Calculated properties

vdW-DF-C09 run on Mg2Sc3Hf (space group #123) finished: volume = 22.7 Å³/atom